Ni3Cu2Ga (P-3m1, trigonal), Fe on the Cu site (Fe_{Cu}), 1-in-12 replacement by r2SCAN meta-GGA → density of states within about 0.4 eV of the Fermi level 0.506 states/eV per atom, spin polarisation near the Fermi level -8.97 %, net spin moment of the cell 5.264 μB, largest spin moment on one atom 3.155 μB
Ba3SnN (Pm-3m, cubic), In on the Sn site (In_{Sn}), 1-in-8 replacement by r²SCAN+D3(BJ) (remark: doubtful: it includes the strain energy of another functional's geometry) → substitution energy 0.8 eV